First-principles data

- α-cristobalite SiO2(101) with 4.9 single silanols per nm², reaction O-La(iPrCp)2* + O3 → O-La(iPrCp)(iPrCpO3)* (oxidant's insertion; following O-H* + La(iPrCp)3 → O-La(iPrCp)2* + iPrCpH; the grafted La is bonded to two O and two OH of the surface), 1.63 nm² cell: r²SCAN+rVV10 (remark: an electron probably moves on adsorption; the reference surface relaxed to a lower form; the surface has already gained unpaired spins) ΔE_ZPE of the intrinsic activation barrier (adsorbed state → TS) 0.00 eV, zero-point vibrational energy (ZPVE) correction to the adsorption energy of the reactant before it reacts 0.03 eV